Q: What does ωB97X-D3(BJ) give for the gas-phase reaction Ti(OH)2Br2 + H2O → Ti(OH)3Br + HBr?
A: The Ti-Br distance (reacting bond in the first reactant) is 2.34 Å, the Ti-Br Mayer bond order (reacting bond in the first reactant) is 1.07, the Hirshfeld charge on the Ti in the first reactant is 0.52 e, the H-O distance (reacting bond in the second reactant) is 0.96 Å and the H-O Mayer bond order (reacting bond in the second reactant) is 1.00.

Task: estimate the ωB97X-D3(BJ) result for the gas-phase protolysis TiBr4 + CH3C(O)OH → Ti(CH3C(O)O)Br3 + HBr.
Answer: Ti-Br distance (reacting bond in the first reactant) 2.30 Å, Ti-Br Mayer bond order (reacting bond in the first reactant) 1.24, Hirshfeld charge on the Ti in the first reactant 0.30 e, H-O distance (reacting bond in the second reactant) 0.97 Å and H-O Mayer bond order (reacting bond in the second reactant) 0.95